First-principles data

| Crystal | Symmetry | System | Functional | Remark | Result |
|---|---|---|---|---|---|
| V2O3 | P-1 | T = 600 K | r2SCAN+U | - | cubic forces at classical thermal displacements percent of harmonic 22; four phonon percent of heat carrying phonons scattering 7; tunnelling percent of conductivity 8 |
| bulk Janus 3R-MoSeS | - | p-type conduction | HSE06 + SOC | - | highest power factor over relaxation time (300 K) 3.7 ×10¹⁰ W/(m K² s); highest power factor over relaxation time (600 K) 11 ×10¹⁰ W/(m K² s); highest power factor over relaxation time (900 K) 25 ×10¹⁰ W/(m K² s) |
| YMoN3 | Ama2 | - | r2SCAN + SOC | The undoped crystal's own electrons and holes change the coefficient by 10 μV/K or more up to 10¹⁸ per cm³ at 900 K, and the second set's often at heavier doping and lower temperature too. Those values hang on the gap, and on giving electrons and holes the same relaxation time. r2SCAN usually makes a gap too narrow. HSE06 gives these bands a gap of 1.98 eV | undoped Seebeck coefficient with scattering by density of states (600 K) -808 μV/K; undoped Seebeck coefficient with scattering by density of states (900 K) -586 μV/K |
| K2ZnSiSe4 | Fddd | T = 300 K | r2SCAN+rVV10 | - | frequency below which heat is carried in 100 nm grains (50%) 45 cm-1; frequency below which heat is carried in 100 nm grains (90%) 153 cm-1 |
| MnGa2TeSe3 | P1 | T = 300 K | r2SCAN+rVV10 | - | lattice thermal conductivity within one 100 nm grain (a) 2.5 W/(m K); lattice thermal conductivity within one 100 nm grain (b) 2.6 W/(m K); lattice thermal conductivity within one 100 nm grain (c) 3.4 W/(m K) |
| Ca5Al2P6 | Pbam | conduction electrons | r2SCAN + SOC | The undoped crystal's own electrons and holes change the coefficient by 10 μV/K or more up to 10¹⁹ per cm³ at 900 K, and the second set's often at heavier doping and lower temperature too. Those values hang on the gap, and on giving electrons and holes the same relaxation time. r2SCAN usually makes a gap too narrow. HSE06 gives these bands a gap of 1.19 eV | highest power factor over relaxation time (300 K) 7.3 ×10¹⁰ W/(m K² s); highest power factor over relaxation time (600 K) 16 ×10¹⁰ W/(m K² s); highest power factor over relaxation time (900 K) 21 ×10¹⁰ W/(m K² s) |
| KNaSmTaO5 | P4/nmm | - | DFT (r2SCAN) | - | formation energy -2.99 eV per atom |
| Cd4SeS3 | Pmn2_1 | - | DFT (r2SCAN) | - | band edge's slope at 300 K (conduction edge at a fixed lattice) -0.19 meV/K; band edge's zero point shift (conduction edge at a fixed lattice) -33 meV; band edge's shift at 300 K (conduction edge at a fixed lattice) -77 meV |
| WSi | P4/nmm | - | DFT (r2SCAN) | - | highest phonon energy 51 meV |
| Ti2Sn3O10 | Cmm2 | - | DFT (r2SCAN) | - | volume 11.4 Å³ per atom |
| SrCuNb2O6F | I-4m2 | - | HSE06 + SOC | - | undoped carriers of each sign (900 K) 1.9e+17 per cm³ |
| Ba2PdTiO6 | Fm-3m | p-type conduction | HSE06 + SOC | - | Seebeck coefficient at 600 K (doping 1e+18 per cm³) 874 μV/K; Seebeck coefficient at 600 K (doping 1e+19 per cm³) 675 μV/K; Seebeck coefficient at 600 K (doping 1e+20 per cm³) 478 μV/K; Seebeck coefficient at 600 K (doping 1e+21 per cm³) 285 μV/K |
| Fe2AlGe | P4/mmm | - | DFT (r2SCAN) | - | percent change of axes for 1 percent of volume (a) 0.23; percent change of axes for 1 percent of volume (c) 0.54 |
| PtAu2F8 | P-1 | T = 300 K | r2SCAN+rVV10 | - | lattice thermal conductivity 1.8 W/(m K); isotopically pure lattice thermal conductivity 1.8 W/(m K); lattice thermal conductivity in 100 nm grains 1.5 W/(m K); lattice thermal diffusivity 0.70 mm²/s; isochoric heat capacity 2.51 MJ/(m³ K); heat capacity weighted anharmonic linewidth percent of frequency 4.2 |
| Pb2ZrTiO6 | I4mm | 3d5/2 core orbital of zirconium | hybrid DFT (HSE06) | - | binding energy from the valence band top 178.29 eV |
| Sc6MoO12 | R-3 | - | DFT (r2SCAN) | - | highest mode slope 4.5 cm-1/GPa; highest mode Gruneisen parameter 0.99; least Gruneisen parameter of modes from 50 cm-1 0.33; bulk modulus 179 GPa |
| PN2H | P212121 | holes | HSE06 + SOC | - | highest power factor over relaxation time (300 K) 5.0 ×10¹⁰ W/(m K² s); highest power factor over relaxation time (600 K) 13 ×10¹⁰ W/(m K² s); highest power factor over relaxation time (900 K) 22 ×10¹⁰ W/(m K² s) |
| Zn2SiO4-V | - | T = 300 K | DFT (r2SCAN) | - | lattice thermal conductivity 4.9 W/(m K); isotopically pure lattice thermal conductivity 4.9 W/(m K); lattice thermal conductivity in 100 nm grains 3.4 W/(m K); lattice thermal diffusivity 1.6 mm²/s; isochoric heat capacity 3.03 MJ/(m³ K); heat capacity weighted anharmonic linewidth percent of frequency 2.9 |
| CsHoS2 | R-3m | conduction electrons | r2SCAN + SOC | - | highest power factor over relaxation time (300 K) 11 ×10¹⁰ W/(m K² s); highest power factor over relaxation time (600 K) 31 ×10¹⁰ W/(m K² s); highest power factor over relaxation time (900 K) 55 ×10¹⁰ W/(m K² s) |
| Y3VO6 | R-3 | - | r2SCAN+U | - | rms displacement along one axis at 298 K (Y) 0.066 Å; rms displacement along one axis at 298 K (V) 0.063 Å; rms displacement along one axis at 298 K (O) 0.080 Å |
| La3Ga5GeO14 | P321 | - | DFT (r2SCAN) | - | largest electrons' part of the Pockels coefficient 0.65 pm/V |
| Pb4TiO6 | Cc | p-type conduction | HSE06 + SOC | - | Seebeck coefficient at 300 K (doping 1e+18 per cm³) 661 μV/K; Seebeck coefficient at 300 K (doping 1e+19 per cm³) 463 μV/K; Seebeck coefficient at 300 K (doping 1e+20 per cm³) 270 μV/K; Seebeck coefficient at 300 K (doping 1e+21 per cm³) 88 μV/K |
| ZnFeGaO4 | Imma | - | r2SCAN+U | - | mean phonon frequency (Zn) 187 cm-1; mean phonon frequency (Fe) 257 cm-1; mean phonon frequency (Ga) 232 cm-1; mean phonon frequency (O) 461 cm-1 |
| TiMnCoSi | F-43m | - | DFT (r2SCAN) | - | mean phonon frequency (Ti) 289 cm-1; mean phonon frequency (Mn) 280 cm-1; mean phonon frequency (Co) 244 cm-1; mean phonon frequency (Si) 332 cm-1 |